G0W0@ωB97X-D3(BJ)//ωB97X-D3(BJ) gives gaseous ZrH4 (name: zirconium tetrahydride) (remark: not checked against measurements) a binding energy of the occupied level numbered 1 from the HOMO, degenerate sets counted once of 11.1 eV, a binding energy of the occupied level numbered 2 from the HOMO, degenerate sets counted once of 11.8 eV and a binding energy of the occupied level numbered 3 from the HOMO, degenerate sets counted once of 38.0 eV.
G0W0@ωB97X-D3(BJ)//ωB97X-D3(BJ) gives gaseous AlBr3(PMe3) (name: tribromo(trimethylphosphine)aluminium) a binding energy of the occupied level numbered 1 from the HOMO, degenerate sets counted once of 9.9 eV.
G0W0@ωB97X-D3(BJ)//ωB97X-D3(BJ) predicts that gaseous TiF4(py) (name: tetrafluoro(pyridine)titanium) (remark: not checked against measurements) has a binding energy of the occupied level numbered 1 from the HOMO, degenerate sets counted once of 10.6 eV, a binding energy of the occupied level numbered 2 from the HOMO, degenerate sets counted once of 11.4 eV, a binding energy of the occupied level numbered 3 from the HOMO, degenerate sets counted once of 11.8 eV, a binding energy of the occupied level numbered 4 from the HOMO, degenerate sets counted once of 13.8 eV, a binding energy of the occupied level numbered 5 from the HOMO, degenerate sets counted once of 14.0 eV and a binding energy of the occupied level numbered 6 from the HOMO, degenerate sets counted once of 14.3 eV.
G0W0@ωB97X-D3(BJ)//ωB97X-D3(BJ) gives gaseous ZnH(OiPr) (name: hydrido(isopropoxo)zinc) a binding energy of the occupied level numbered 1 from the HOMO, degenerate sets counted once of 9.7 eV.
G0W0@ωB97X-D3(BJ)//ωB97X-D3(BJ) predicts that gaseous FeI2(CO)2 (name: dicarbonyldiiodoiron) (remark: not checked against measurements; a ground state's spin is unsure) has a binding energy of the occupied level numbered 1 from the HOMO, degenerate sets counted once of 9.2 eV, a binding energy of the occupied level numbered 2 from the HOMO, degenerate sets counted once of 9.3 eV, a binding energy of the occupied level numbered 3 from the HOMO, degenerate sets counted once of 9.4 eV, a binding energy of the occupied level numbered 4 from the HOMO, degenerate sets counted once of 9.5 eV, a binding energy of the occupied level numbered 5 from the HOMO, degenerate sets counted once of 9.5 eV and a binding energy of the occupied level numbered 6 from the HOMO, degenerate sets counted once of 9.5 eV.
G0W0@ωB97X-D3(BJ)//ωB97X-D3(BJ) gives gaseous Se(iPr) (name: isopropylselenium) (remark: not checked against measurements) a binding energy of the occupied level numbered 1 from the HOMO, degenerate sets counted once of 8.5 eV, a binding energy of the occupied level numbered 2 from the HOMO, degenerate sets counted once of 9.0 eV, a binding energy of the occupied level numbered 3 from the HOMO, degenerate sets counted once of 10.0 eV, a binding energy of the occupied level numbered 4 from the HOMO, degenerate sets counted once of 11.0 eV, a binding energy of the occupied level numbered 5 from the HOMO, degenerate sets counted once of 11.3 eV and a binding energy of the occupied level numbered 6 from the HOMO, degenerate sets counted once of 12.8 eV.
G0W0@ωB97X-D3(BJ)//ωB97X-D3(BJ) predicts that gaseous Nb(NMe2)2 (name: bis(dimethylamido)niobium) (remark: not checked against measurements) has a binding energy of the occupied level numbered 1 from the HOMO, degenerate sets counted once of 6.0 eV, a binding energy of the occupied level numbered 2 from the HOMO, degenerate sets counted once of 6.3 eV, a binding energy of the occupied level numbered 3 from the HOMO, degenerate sets counted once of 6.4 eV, a binding energy of the occupied level numbered 4 from the HOMO, degenerate sets counted once of 8.2 eV, a binding energy of the occupied level numbered 5 from the HOMO, degenerate sets counted once of 8.7 eV and a binding energy of the occupied level numbered 6 from the HOMO, degenerate sets counted once of 10.9 eV.
G0W0@ωB97X-D3(BJ)//ωB97X-D3(BJ) predicts that gaseous Mo(vtms)(CO)4 (name: tetracarbonyl(vinyltrimethylsilane)molybdenum) (remark: not checked against measurements; a structure keeps a stray imaginary mode) has a binding energy of the occupied level numbered 1 from the HOMO, degenerate sets counted once of 7.5 eV, a binding energy of the occupied level numbered 2 from the HOMO, degenerate sets counted once of 7.7 eV, a binding energy of the occupied level numbered 3 from the HOMO, degenerate sets counted once of 7.9 eV, a binding energy of the occupied level numbered 4 from the HOMO, degenerate sets counted once of 10.6 eV, a binding energy of the occupied level numbered 5 from the HOMO, degenerate sets counted once of 11.4 eV and a binding energy of the occupied level numbered 6 from the HOMO, degenerate sets counted once of 11.9 eV.